Task: estimate the PET-MAD-S 1.6 (machine-learned potential) result for ZnPbSi (space group F-43m, no. 216).
Answer: volume 23.9 Å³ per atom

Q: What does hybrid DFT (HSE06) give for a (11-20) slab of SrAgCu (t ≈ 11 Å, outermost Ag atoms replaced with Au) (remark: doubtful)?
A: The density of states within about 0.2 eV of the Fermi level is 0.340 states/eV per atom.

Q: What does hybrid DFT (HSE06) give for a neutral Te vacancy defect in Na3TeH (space group Pm-3m, no. 221) (simulation box of 40 atoms)?
A: The calculated widest gap near the Fermi level is 1.630 eV and the calculated gap between filled and empty levels is 0.857 eV.

Task: estimate the AM05 result for the (100) Y4CSn2 surface (space group I4/mmm, no. 139) (11.8 Å thick film).
Answer: work function 2.75 eV

Q: What does rev-vdW-DF2 give for the (101) surface of TiW2 (space group I4/mmm) (11.9 Å film)?
A: The density of states within about 0.2 eV of the Fermi level is 0.903 states/eV per atom.

Task: estimate the DFT-PBEsol result for the (110) Co3Cu surface (space group P4/mmm, no. 123) (8.7 Å thick film).
Answer: surface energy 2.59 J/m²

Task: estimate the PET-MAD-S 1.6 (machine-learned potential) result for an In-on-Ga substitution in Mg5GaSn (space group P4/mmm, no. 123) (sublattice concentration 1/8).
Answer: substitution energy 0.27 eV

Q: What does hybrid DFT (HSE06) give for a neutral Cu vacancy in CsCuSe4 (space group P212121) (48-atom cell) (remark: doubtful)?
A: The net spin moment of the cell is 0.999 μB.

Q: What does DFT (r2SCAN) give for the (11-20) TiCu2Al4 surface (space group R3m, no. 160) (5.6 Å thick film)?
A: The calculated band gap is 0.00 eV.

Q: What does MACE-MPA-0 (machine-learned potential) give for a neutral Li interstitial in MgCd2Zn2O5 (space group I-4m2) (50-atom cell, from the pure elements)?
A: The formation energy is -1.32 eV.

Task: estimate the DFT (r2SCAN) result for a sheet of InCrS3.
Answer: lattice constant a 3.743 Å, lattice constant b 6.169 Å and height between the outermost atoms 6.615 Å

Q: What does DFT (r2SCAN) give for Mg2Hg2Zn3S7 (space group Cm)?
A: The mean electron effective mass is 0.20 electron masses.

Q: What does r²SCAN+D4 give for the neutral H interstitial in Ga6Al2NP7 (space group Pm, no. 6) (simulation box of 32 atoms)?
A: The net spin moment of the cell is 1 μB and the largest spin moment on one atom is 0.117 μB.

Task: estimate the hybrid DFT (HSE06) result for a neutral O vacancy defect (site 1 of 2) in beta-RbCO2 (simulation box of 32 atoms).
Answer: mean outward shift of the defect site's first shell of neighbours -0.224 Å and largest shift of a host atom 0.235 Å

Q: What does DFT (r2SCAN) give for a neutral Cu vacancy defect (next to 4 Ag, 6 Cu and 2 Ti) in Ti3AgCu4 (space group Pmm2, no. 25) (simulation box of 32 atoms)?
A: The density of states within about 0.4 eV of the Fermi level is 0.788 states/eV per atom.

Task: estimate the rev-vdW-DF2 result for Ti2WCu4Al (space group P21/m).
Answer: density of states within about 0.4 eV of the Fermi level 0.678 states/eV per atom